DFT results

crystal	space group	theory	CBM effective mass [m_0]
PbLu2S4	Pnma	r2SCAN+rVV10, without spin-orbit coupling, over all directions	0.97